Calculated properties

monoclinic HgSe₂TeZn₂ (space group Cm), shear strain of +2.25% between the [100] and [010] directions
functional: DFT (r2SCAN)
remark: without LO-TO splitting
maximum zone-center phonon frequency (no LO-TO splitting): 211 cm-1